Computed values

compound; space group; functional; remark; result; experimental value
H2InTiO4; Pm; MACE-MPA-0 (machine-learned potential); -; "shear modulus (Hill average) 60.41 GPa; Young's modulus (Hill average) 153.7 GPa; Poisson's ratio (Hill average) 0.272; longitudinal speed of sound in a polycrystal 6.292 km/s; transverse speed of sound in a polycrystal 3.522 km/s; elastic Debye temperature 546.4 K"; -
SrSnHf2O6; P4/mmm; DFT-PBEsol; -; "shear modulus (Hill average) 94.28 GPa; Young's modulus (Hill average) 240.6 GPa; elastic constant C11 363.1 GPa; elastic constant C12 87.16 GPa; elastic constant C13 85.26 GPa"; -
ScVHg; I4mm; PET-OMat-S (machine-learned potential); not the ground state; "shear modulus (Hill average) 33.14 GPa; Young's modulus (Hill average) 88.65 GPa; elastic constant C11 139.1 GPa; elastic constant C12 61.91 GPa; elastic constant C13 81.12 GPa; elastic constant C33 98.04 GPa"; -
BP; R3m; r²SCAN+rVV10; -; "shear modulus (Hill average) 46.52 GPa; Young's modulus (Hill average) 114.3 GPa; elastic constant C11 413.4 GPa; elastic constant C12 108.7 GPa; elastic constant C13 -0.99 GPa"; BP (F-43m): shear modulus 136 GPa, Young's modulus 324 GPa